DFT results

compound  symmetry  system  method  result
Cu2GaAlO4  P2/m, No. 10  at the lattice parameters of Cu2InAlO4  GGA-PBEsol  mean distance to the nearest neighbour 1.912 Å; mean distance from the Ga site to its 6 nearest neighbours 2.061 Å
lithium antimonate (LiSbO3)  R-3, No. 148  (11-20)-plane biaxial strain: -4.5%, cell clamped out of plane  GGA-PBE  mean distance to the nearest neighbour 1.982 Å; shortest distance from O to its first shell of neighbours 1.970 Å; longest distance from O to its first shell of neighbours 2.053 Å